First-principles data

- initially bare α-Al2O3(0001), after adsorbing 0.7 HF per nm², 1.37 nm² cell: HSE06//r2SCAN+rVV10 valence band maximum of the slab relative to vacuum -7.82 eV, vacuum-aligned CBM energy of the slab -1.75 eV
- TaN (tantalum nitride) (P$\bar{6}$2m), F at a vacancy trap on the Ta sublattice, energetically preferred Ta site, 3 Ta and 6 N around F, vacancy creation energy counted, F supplied by F$_{2}$ gas, removed Ta transferred to its elemental reservoir: RPBE on rescaled r2SCAN geometries (remark: not checked against measurements) heat of solution without zero-point correction 0.25 eV, solution energy including r2SCAN zero-point energy 0.31 eV
- clean (110) facet of Mo, reaction [C4H9S]* + MoCl5 → Cl* + [C4H9S]MoCl4* at a full inhibitor layer of butanethiol (bound by BuSH → C4H9S* + ½ H2; 5.9 per nm²), less one molecule per cell,, 1.54 nm² surface unit cell: optB88-vdW//r2SCAN+rVV10 (remark: not checked against measurements; the top may be a constrained point on the way into the layer) apparent activation energy relative to the separated reactants -1.39 eV
- clean NiAl(110), C atom (bonded to N and 2 C; 3.2 Å above the adsorbate-free surface's top heavy atom) of intact adsorbed benzotriazole, surface coverage 1.08 nm⁻²: RPBE ΔSCF on r2SCAN+rVV10 geometries (remark: not checked against measurements) core-level C 1s binding-energy shift (relative to C bonded to N and 2 C in gaseous benzotriazole, 1.38, 1.40 and 1.41 Å from its heavy neighbours, after adding the adsorbate-free surface's work function) -0.54 eV
- gaseous Hf(MeCp)2Me, name: methylbis(methylcyclopentadienyl)hafnium: PBE0-D3(BJ)//ωB97X-D3(BJ) (remark: not checked against measurements) vertical ionization energy 5.47 eV, adiabatic ionization potential 5.43 eV, adiabatic electron affinity 0.15 eV, E(neutral) − E(anion) at the anion's equilibrium geometry 0.22 eV
- amorphous Si$_{3}$N$_{4}$ surface with 4.3 NH$_{2}$ nm⁻² and 4.3 NH nm⁻², reaction Ru(dmbd)(CO)3 → RuC9H10O3(NH2)* (in which the surface's Si-N bond parts, with what it took from the surface in brackets; Ru(dmbd)(CO)3 = tricarbonyl(2,3-dimethylbutadiene)ruthenium) at a full inhibitor layer of acetic acid (bound by AcOH + NH2* → C2H3O2* + NH3; 4.3 per nm²), less one molecule per cell,, 1.16 nm² surface unit cell: optB88-vdW//r2SCAN+rVV10 (remark: not checked against measurements; its edge-sharing tetrahedra may be unusually reactive; one patch of a glass that a learned potential made; the slab has a lower form) ΔE$_{r}$ for forming the adsorbed products from the non-interacting reactants -0.71 eV
- initially bare AlN(10-10), after replacing 6.5 N per nm² by 3 F each, 0.93 nm² cell: r2SCAN+rVV10 (remark: a rebuilt layer, which a real surface needn't reach) back bonds broken per computational cell 2
- bond cleavage in adsorbed SiCl$_{2}$I yielding SiCl$_{2}$* + I* on the Mo/Si termination of tetragonal MoSi$_{2}$(110): rev-vdW-DF2 (remark: this method missed its lab check; the top lies below the separated reactants or products) activation barrier relative to the adsorbed reactant 0.08 eV